r2SCAN predicts that Nowotny phase Nb₅Si₃N has a volume of 14.5 Å³ per atom.

r2SCAN predicts that NbW3 (Fm-3m) has a bulk modulus of 284 GPa.